amorphous InGaZnO4 quenched at 270 K/ps, Ga atom (bonded to 4 O; 2.42 Å from the defect) at interstitial H (charge -1; as a hydroxyl; nearest metals Ga at 2.4 Å, In at 2.5 Å, Zn at 2.5 Å, In at 2.8 Å and In at 2.8 Å) by HSE06 on r2SCAN geometries (remark: such values missed their lab check; a learned potential made the glass; metals trap two of the electrons, and in HSE06 such forms are almost never as stable as charge +1; includes a lasting rearrangement of the glass) => quadrupole coupling C_Q of ⁷¹Ga 22.0 MHz